Simulation summary

- diamond cubic Si (space group #227), C–Cl defect pair (C<sub>Si</sub>–Cl<sub>i</sub>), charge +1, C1 symmetry, local vibrational mode: the highest of 3, mainly a stretch of Si-C: PBEsol at r²SCAN's lattice ω<sub>harm</sub> (64-site cell, 1 k-point) 643 cm⁻¹